Calculated properties

* non-crystalline In-Zn oxide of metal composition In:Zn = 1:2, O atom (neighbours Zn at 2.00 Å (which has 4 O), Zn at 2.01 Å (4 O), Zn at 2.06 Å (4 O), In at 2.06 Å (4 O); 2.26 Å from the defect) at an O vacancy (charge +2; the missing O was bonded to 2 In and 2 Zn; nearest metals Zn at 2.2 Å, In at 2.5 Å, In at 2.6 Å, Zn at 2.7 Å and Zn at 3.1 Å): HSE06 ΔSCF on r2SCAN geometries (remark: not checked against measurements; a learned potential made the glass; without the cell's charged background, about 0.2 eV higher per unit of positive charge) ΔEB(O 1s) with respect to the pristine-film O average 0.68 eV
* non-crystalline Ga-Zn oxide of metal composition Ga:Zn = 5:1, Ga atom (with a share of the trapped electrons; neighbours O at 1.89, 1.94 and 1.95 Å; nearest metal Ga at 2.49 Å; 2.39 Å from the defect) at interstitial H (charge -1; as a hydroxyl; nearest metals Ga at 2.4 Å, Ga at 2.5 Å, Ga at 2.6 Å, Ga at 2.6 Å and Ga at 2.9 Å): r2SCAN (remark: a learned potential made the glass; metals trap two of the electrons; includes a lasting rearrangement of the glass) change in s-orbital occupation in the atomic sphere relative to the same atom in the defect-free structure 0.12
* pre-reactive complex for gas-phase ligand exchange between PtH(CH3)(CO)2 and AlH3 to form PtH2(CO)2 and AlH2(CH3), singlet: ωB97M-V//ωB97X-D3(BJ) (remark: not checked against measurements) H(298 K) − ΣH(free reactants, 298 K) -45.6 kJ/mol
* amorphous In-Ga-Zn oxide (In:Ga:Zn = 5:1:3), O atom (bonded to 2 In and 1 Zn at 1.89 to 2.10 Å), defect-free, quenched sample 5: LAK on r2SCAN geometries (remark: such values missed their lab check; a learned potential made the glass; the sign means little, as η is near 1) C_Q (e²qQ/h) of ¹⁷O -2.98 MHz
* a-InGaZnO4 (6.9 OH/nm²), band of the bend of OH bonded to Ga (the lower in wavenumber of 2 such; one mode per cell) at the reacting site before the step O-H* + WF6 → O-WF5* + HF, 1.2 nm² cell: PBEsol (remark: such values missed their lab check in r2SCAN+rVV10; one small patch, and a learned potential made the glass) ω_harm 813 cm⁻¹
* twofold-coordinated N with a dangling bond (bonded to two Si) near the Si3N4/Si(001) interface, 3.0 Å into the amorphous Si3N4 from interface 1, total charge 0, reaction: N-H + H′2 → N-H′ + HH′: r2SCAN (remark: one path at one site in one model; the products have a lower arrangement; not checked against measurements) EFS relative to isolated neutral passivated site + H2(g) 0.72 eV
* As2Se3 in non-crystalline form, reaction As-As + HF → As-F + H-As of one molecule with one As-As bond, mean over 3 typical bonds: r2SCAN on r2SCAN+rVV10 geometries (remark: the same calculation in r2SCAN+rVV10 missed its lab check on reaction energies; a learned potential made the glass) ΔE_rxn (vs. free molecule + empty glass, negative = favourable) 0.72 eV
* amorphous SiO2 surface with an OH density of 4.1 nm⁻², reaction O-H* + O-AlBr2* → (O)2AlBr* + HBr (later ligand exchange; following O-H* + AlBr3 → O-AlBr2* + HBr; the grafted Al is bonded to one O and one OH of the surface), 1.45 nm² cell: rev-vdW-DF2//r2SCAN+rVV10 (remark: not checked against measurements; one patch of a glass that a learned potential made; other bonds change too) reaction energy ΔEr to the isolated products 1.66 eV, ΔE_rxn (adsorbed products, before desorption) 0.92 eV, desorption energy of the gaseous product 0.74 eV
* gaseous Rh(C5Me5)(C2H4), name: (ethylene)(pentamethylcyclopentadienyl)rhodium: binary-encounter-Bethe (BEB) theory on G0W0 levels//ωB97X-D3(BJ) (remark: not checked against measurements) total ionization cross section at an incident electron energy of 50 eV 40.0 Å², total ionization cross section at an incident electron energy of 70 eV 41.7 Å², total ionization cross section at an incident electron energy of 100 eV 40.2 Å², total ionization cross section at an incident electron energy of 200 eV 31.6 Å², total ionization cross section at an incident electron energy of 500 eV 18.4 Å², total ionization cross section at an incident electron energy of 1000 eV 11.1 Å²
* CoSi2 (cobalt disilicide) (Fm-3m, no. 225), Pt diffusing by the vacancy mechanism, starting from Pt on Si's site and a vacancy of Si, whose lowest pair has Pt moved to Co's site, rich limits set by the pure elements or spontaneous vacancies, ignoring other compounds: RPBE on r2SCAN geometries (remark: the same calculation in r2SCAN missed its lab check; a structure wasn't relaxed in its final electronic state; an upper bound; diffusion in real samples may be far faster) Co-rich activation energy for diffusion via equilibrium vacancies 2.36 eV, Si-rich activation energy for diffusion via equilibrium vacancies 2.98 eV
* the aqueous cleavage of the Al-P bond of AlCl2(H2O)-PH2 (a cluster model of AlP) by HBr, 3 further explicit waters, etchant at 1 mol/L, its parts already together, a path on which the metal first binds the new group: ωB97M-V/SMD//B3LYP-D4 (remark: this method missed its lab check; includes the metal's uptake of water; the metal may hold too few waters) G(product complex) − G(separated reactants) at 25 °C -76.8 kJ/mol
* Si3Ge (P-4m2) with Ga on 0.694% of the Si sites (2.5×10²⁰ cm⁻³), ordered alloy, periodic array of neutral dopants, site beside 2 Si and 2 Ge, at the undoped r2SCAN lattice, site symmetry mm2, no spin-orbit coupling: r2SCAN (remark: the same calculation in HSE06 missed its lab check; another form is close in energy, and other methods may prefer it) optical effective mass of the valence-band holes 0.323 m0, unscreened Drude plasma energy 1.04 eV
* MoO2I2* → MoOI2* + O* on Mo(110) precovered with 10.7 H/nm², 1.12 nm² cell: harmonic transition-state theory on rev-vdW-DF2 (remark: this method missed its lab check on clean surfaces' barriers; it may split as it lands; may be too fast, as any rise to the separated fragments isn't counted) log10 kf(200 °C) in s⁻¹ 10.2, log10 kf(300 °C) in s⁻¹ 10.7, log10 kf(400 °C) in s⁻¹ 11.0
* wurtzite ZnO with Cd on 8.33% of the cation sites, (0001) film at +3% biaxial strain, one quasi-random Zn44Cd4O48 cell: r2SCAN+rVV10 (remark: not checked against measurements) static dielectric tensor component ε11 = ε22 at constant strain (3 ∥ c) 9.62, ε33^S (static) 10.85
* slab of Si(100)-(2×1) with one NH2 and one H bonded to every dimer, NH2 lining one side of the row and H the other, etch step (*Si)2(*SiH)Si(NH2) + HF(g) + HF(g) → (*Si)2(*SiH)SiF + HF(g) + NH3(g) (HF replacing NH2, with a second HF as the proton's relay), 1.18 nm² cell: HSE06-D3(BJ)//r2SCAN+rVV10 with a ωB97M-V cluster correction (remark: r2SCAN+rVV10 missed its lab check on barriers; a higher saddle may lie on the way; the saddle covers only a later part of the step; the saddle covers only part of the step) Ea,rev (from adsorbed products) 0.24 eV
* Al2O3/cation-terminated In0.5Ga0.5As(001), Al atom (bonded to 4 O at 1.75 to 1.79 Å; 1.9 Å from the defect's centre; 3.3 Å into the amorphous Al2O3 from the interface) at an O vacancy (charge 0; 1.7 Å into the amorphous Al2O3 from the interface) in a stack: HSE06 ΔSCF (remark: atoms' shifts narrowly missed their lab check; one small model of the interface; the alloy is an ordered stand-in; includes a wider rearrangement of the stack; its carriers may lie in a trap of the stack's own; the frozen core made Al's shifts 12% off in test molecules) EB − ⟨EB⟩ for Al 2p (average taken inside the amorphous Al2O3 without the defect) 0.50 eV
* the gas-phase ion-pair formation e⁻ + SiF2(SMe) → SiF2⁻ + SMe⁺ (rearranged) + e⁻: B2GP-PLYP-D3(BJ)//ωB97X-D3(BJ) (remark: not checked against measurements) Eth (thermochemical, 0 K) 9.29 eV
* bilayer of GaSe-type Ga2SSe (S-Ga-Ga-Se from the bottom) on SnS2 midway between AbC AbbA and AbC BccB stacking, sites lettered from the bottom, anions in capitals, strained to a common lattice: HSE06-D3(BJ) on r2SCAN+rVV10 geometries (remark: not checked against measurements; sensitive to the layer spacing, which this method didn't relax) energy relative to AbC AbbA stacking 23.32 meV per unit cell
* rutile (titanium dioxide), Al_Ti-F_O associate, charge +1, spin 1/2, about C1 symmetry, nucleus: O with 2 Ti at 1.90 to 1.99 Å and 1 Al at 1.92 Å, 2.67 Å from the atom with the most spin: PBEsol on HSE06 geometries (remark: the sign means little, as η is near 1) ¹⁷O quadrupolar coupling constant CQ 1.16 MHz
* gas-phase dissociative ionization e⁻ + Cu(hfac)2 → Cu(hfac)⁺ + hfac + 2 e⁻, hfac: hexafluoroacetylacetonato: PBE0-D3(BJ)//ωB97X-D3(BJ) (remark: not checked against measurements) Eth (thermochemical, 0 K) 11.97 eV
* 4H-silicon carbide, As_Si-Cl_C associate, in its lowest form at each charge: HSE06 (remark: its two charges lie on unlike sites or axes; not checked against measurements) (2+/+) defect level above the top of the valence band 2.29 eV, linear pressure coefficient of ε(+2/+1) − E_VBM 7 meV/GPa, pressure coefficient of EC − ε(+2/+1) -4 meV/GPa
* amorphous In-Ga oxide (In:Ga = 3:1), O atom (bonded to 2 In and 1 Ga; 3.06 Å from the defect) at an O vacancy (charge 0; the missing O was bonded to 3 In and 1 Ga; nearest metals In at 1.7 Å, In at 2.0 Å, Ga at 2.4 Å, In at 2.7 Å and In at 3.6 Å): LAK on r2SCAN geometries (remark: such values missed their lab check; a learned potential made the glass) C_Q (e²qQ/h) of ¹⁷O 4.43 MHz
* MgO (magnesium oxide), Sc_Mg-Va_Mg associate, charge 0, spin 1/2, about Cs symmetry, nucleus: Mg with 6 O at 2.01 to 2.22 Å, 2.22 Å from the atom with the most spin: DD-PBE0 on HSE06 geometries (remark: HSE06, which gave the structure, may spread the hole too far; the isotropic part lacks core polarization) ²⁵Mg Fermi contact term a_iso 5.04 MHz, b(²⁵Mg) = (A∥ − a)/2 -0.95 MHz
* β-Ga2O3:Mn (C2/m) with [Mn] = 1.6×10²¹ cm⁻³ (4.17% of the Ga sites), periodic array of neutral dopants, site beside 6 O, at the undoped r2SCAN lattice, site symmetry m, no spin-orbit coupling: TASK on r2SCAN geometries (remark: not checked against measurements; another form is close in energy, and other methods may prefer it) calculated average energy of the second-lowest majority-spin Mn d gap state above the VB edge 2.44 eV, calculated bottom of the second-lowest majority-spin Mn d level in the gap (above the valence band edge) 2.37 eV, calculated top of the second-lowest majority-spin Mn d level in the gap (above the valence band edge) 2.49 eV, filling of the second-lowest spin-majority Mn d state in the bandgap 0.0 %, share on Mn of the second-lowest majority-spin Mn d level in the gap 61 %